1. the reaction Si2H6* → SiH3SiH2* + H* on Mo(110) precovered with 4.5 N(CH3)2 per nm², 1.12 nm² cell: optB88-vdW//rev-vdW-DF2 (remark: the same calculation in rev-vdW-DF2 missed its lab check on clean surfaces' barriers; the saddle is mainly another motion than the bond's breaking) transition-state energy relative to the gas-phase reactant 0.51 eV
2. the reaction CH3CH(CH3)OH* → CH3C(CH3)OH* + H* on Ru(0001) precovered with 1.9 (EtCp) per nm², 1.59 nm² cell: r2SCAN+rVV10//rev-vdW-DF2 (remark: the same calculation in rev-vdW-DF2 missed its lab check on clean surfaces' barriers; any barrier to entering the layer is left out) transition-state energy relative to the gas-phase reactant 0.11 eV